- H adatom on the Mo(321) surface with an initial Si areal density of 5.4 nm⁻², 1.11 nm² cell: rev-vdW-DF2 shortest adsorbate-to-substrate H–Mo bond distance 1.94 angstrom